| Formula | Symmetry | Case | Method | Result |
|---|---|---|---|---|
| CoS2Ti6 | P-62m, #189 | (10-10) facet, 17.3 Å film | r2SCAN meta-GGA | density of electronic states g(E) within roughly 0.2 eV on either side of the Fermi level 0.660 states/eV per atom; spin polarization ratio near the Fermi energy 11.30 %; maximum site-projected spin moment 0.940 Bohr magnetons |
| Ga2Si2Sr | P-3m1, #164 | (11-20) facet, 6.3 Å film | r2SCAN meta-GGA | density of electronic states g(E) within roughly 0.2 eV on either side of the Fermi level 0.240 states/eV per atom |